Calculated properties

Within DFT (PBEsol), Pb4SSe2Te [C2/m] (-1.5% biaxial strain in the (001) plane) is found to have an energy relative to the unstrained structure of 4.104 meV atom⁻¹ and a mean in-plane stress (negative in compression) of -1.512 GPa.

HfSiO4 [F-43m] (+1.2% uniaxial strain along [110]) was studied in MACE-MPA-0 (machine-learned potential), where its energy relative to the unstrained structure equals 0.649 meV atom⁻¹ and its uniaxial tensile stress (negative in compression) equals 0.751 GPa.

AgCd2GaSe4 [Cm] (-1% biaxial strain in the (010) plane) was studied in SevenNet-0+D3(BJ) (machine-learned potential), where its energy relative to the unstrained structure equals 0.846 meV atom⁻¹ and its mean in-plane stress (negative in compression) equals -0.491 GPa.

TiNbMo6 [P4/mmm] (+1.5% shear strain between [110] and [001]) was studied in MACE-MPA-0 (machine-learned potential), where its energy relative to the unstrained structure equals 0.760 meV atom⁻¹ and its σ_shear equals 1.013 GPa.

Within DFT (PBEsol), HfO2 (hafnium dioxide) [Pca2_1] ([010], [001] shear strain component = +1.12%) is found to have an energy relative to the unstrained structure of 0.411 meV atom⁻¹ and a σ_shear of 1.026 GPa.

Within PET-OMat-S (machine-learned potential), TaRuCoGa [F-43m] (-2% biaxial strain in the (111) plane) is found to have an energy relative to the unstrained structure of 13.35 meV atom⁻¹ and a mean in-plane stress (negative in compression) of -7.706 GPa.

Within r2SCAN+rVV10, alpha-lead monoxide [P4/nmm] (uniaxial [110] strain of +2%, laterally clamped) is found to have an energy relative to the unstrained structure of 3.370 meV atom⁻¹ and a uniaxial tensile stress (negative in compression) of 2.671 GPa.

LuBiO4 [P2_1/c] (+1% axial strain in the [001] direction) was studied in PET-MAD-S 1.6 (machine-learned potential), where its energy relative to the unstrained structure equals 0.764 meV atom⁻¹ and its uniaxial tensile stress (negative in compression) equals 1.814 GPa.

Within r2SCAN meta-GGA, Ga3Al3P4N2 [P3m1] ((11-20) in-plane biaxial strain of -1.2%) is found to have an energy relative to the unstrained structure of 3.626 meV atom⁻¹ and a mean in-plane stress (negative in compression) of -2.913 GPa.

Within PET-OMAD-S (machine-learned potential), B2 TiRu [Pm-3m] ([110], [001] shear strain component = +4.5%) is found to have an energy relative to the unstrained structure of 7.524 meV atom⁻¹ and a σ_shear of 3.804 GPa.

Pb3SnSe2Te2 [P4/mmm] (-0.75% axial strain in the [110] direction) was studied in MS1, where its energy relative to the unstrained structure equals 0.752 meV atom⁻¹ and its uniaxial tensile stress (negative in compression) equals -0.981 GPa.

NbF4 (niobium(IV) fluoride) [I4/mmm] ((001) in-plane biaxial strain of +3%) was studied in r2SCAN+D3(BJ), where its energy relative to the unstrained structure equals 22.82 meV atom⁻¹ and its mean in-plane stress (negative in compression) equals 8.556 GPa.

Zn3CdHgSeTe4 [Pm] (uniaxial [010] strain of +3%, laterally clamped) was studied in r2SCAN meta-GGA, where its energy relative to the unstrained structure equals 5.824 meV atom⁻¹ and its uniaxial tensile stress (negative in compression) equals 2.127 GPa.

Within DFT (PBEsol), antiperovskite Ba3SnO [Pm-3m] (+3% uniaxial strain along [001], other dimensions held) is found to have an energy relative to the unstrained structure of 5.881 meV atom⁻¹ and a uniaxial tensile stress (negative in compression) of 2.067 GPa.

ThCu2Sb2 [P-3m1] (+0.75% biaxial strain in the (0001) plane) was studied in SevenNet-l3i5 (machine-learned potential), where its energy relative to the unstrained structure equals 0.576 meV atom⁻¹ and its mean in-plane stress (negative in compression) equals 0.514 GPa.

CsInMo2O8 [P-3m1] (+2.4% uniaxial strain along [11-20], other dimensions held) was studied in MACE-MPA-0 (machine-learned potential), where its energy relative to the unstrained structure equals 1.462 meV atom⁻¹ and its uniaxial tensile stress (negative in compression) equals 1.517 GPa.

MgZrPt4Ga2 [Amm2] ((001) in-plane biaxial strain of +2%) was studied in PET-OMAD-S (machine-learned potential) (remark: doubtful: the cell isn't fully relaxed), where its energy relative to the unstrained structure equals 7.273 meV atom⁻¹ and its mean in-plane stress (negative in compression) equals 4.152 GPa.

Within MACE-MPA-0+D3(BJ) (machine-learned potential), NbOBrI2 [C2/m] ((010) in-plane biaxial strain of +1%) is found to have an energy relative to the unstrained structure of 0.547 meV atom⁻¹ and a mean in-plane stress (negative in compression) of 0.274 GPa.

Within PET-OMat-S (machine-learned potential), CuAl2-type iron distannide ([100], [001] shear strain component = +4.5%) is found to have an energy relative to the unstrained structure of 5.313 meV atom⁻¹ and a σ_shear of 1.945 GPa.

Ba3SrNb2O9 [P-3m1] ([0001], [11-20] shear strain component = +2.25%) was studied in DFT (PBEsol), where its energy relative to the unstrained structure equals 1.297 meV atom⁻¹ and its σ_shear equals 1.203 GPa.

Within DFT (PBEsol), wolframite-type scandium orthotantalate (+2.4% axial strain in the [010] direction) is found to have an energy relative to the unstrained structure of 3.167 meV atom⁻¹ and a uniaxial tensile stress (negative in compression) of 3.842 GPa.

Within r2SCAN meta-GGA, GeSe2 (germanium(IV) selenide) [I-42d] ((110) in-plane biaxial strain of -1.5%) is found to have an energy relative to the unstrained structure of 1.547 meV atom⁻¹ and a mean in-plane stress (negative in compression) of -0.592 GPa.

Within PET-OMat-S (machine-learned potential), TiRh4Al5 [P4/mmm] (-0.75% biaxial strain in the (001) plane) is found to have an energy relative to the unstrained structure of 1.278 meV atom⁻¹ and a mean in-plane stress (negative in compression) of -1.947 GPa.

Within GAM, In3Al2N2P3 [R3m] ((0001)-plane biaxial strain: -3%, cell clamped out of plane) is found to have an energy relative to the unstrained structure of 24.21 meV atom⁻¹ and a mean in-plane stress (negative in compression) of -6.843 GPa.